Computed values

| Crystal | Symmetry | Theory | Result |
|---|---|---|---|
| tetragonal In2SbTe | P4/mmm, #123 | r²SCAN, with independent particles | thin-film extinction coefficient (k) at λ = 193 nm 1.98; film refractive index at 193 nm 1.14 |
| Ba2NiRuO6 | P-3m1 | r²SCAN, with independent particles | thin-film extinction coefficient (k) at λ = 193 nm 0.77; film refractive index at 193 nm 1.68; layer thickness d (OD = 3, λ = 193 nm) 139 nm |
| tetragonal Cu-In-Sn compound Cu2InSn2 | P4/nmm, #129 | r²SCAN, with independent particles | thin-film extinction coefficient (k) at λ = 193 nm 1.92; film refractive index at 193 nm 0.63 |
| orthorhombic Mg2CdSe3 (magnesium cadmium selenide) | Cmc2_1, #36 | r²SCAN with the gap of HSE06, with independent particles | thin-film extinction coefficient (k) at λ = 193 nm 1.51; film refractive index at 193 nm 2.41 |
| orthorhombic K-Au-Cd compound KAu3Cd2 | Cmcm, #63 | r²SCAN, with independent particles | thin-film extinction coefficient (k) at λ = 193 nm 1.07; film refractive index at 193 nm 0.88 |
| La3Pt8Ga3 | C2/m | r²SCAN, with independent particles | thin-film extinction coefficient (k) at λ = 193 nm 1.82; film refractive index at 193 nm 1.56; layer thickness d (OD = 3, λ = 193 nm) 60 nm |
| CrV2Te4 | C2/m | r²SCAN, with independent particles | thin-film extinction coefficient (k) at λ = 193 nm 1.46; film refractive index at 193 nm 1.76 |
| monoclinic Cd2Mn3O8 (cadmium manganese oxide) | C2/m, #12 | r²SCAN+U with the gap of HSE06, with independent particles | thin-film extinction coefficient (k) at λ = 193 nm 1.58; film refractive index at 193 nm 2.03 |
| monoclinic Ba4UN4 (barium uranium nitride) | C2/m, #12 | r²SCAN, with independent particles | thin-film extinction coefficient (k) at λ = 193 nm 1.13; film refractive index at 193 nm 1.75 |
| monoclinic Tl2Sn2S5 (thallium tin sulfide) | C2/c, #15 | r²SCAN+rVV10 with the gap of HSE06, with independent particles | thin-film extinction coefficient (k) at λ = 193 nm 2.23; film refractive index at 193 nm 2.07 |
| orthorhombic LaBO3 | - | r²SCAN with the gap of HSE06, with independent particles | thin-film extinction coefficient (k) at λ = 193 nm 0.00; film refractive index at 193 nm 2.18 |
| tetragonal Cs-Hg-Bi compound CsHg3Bi | I4mm, #107 | r²SCAN+rVV10, with independent particles | thin-film extinction coefficient (k) at λ = 193 nm 1.41; film refractive index at 193 nm 0.88; layer thickness d (OD = 3, λ = 193 nm) 81 nm |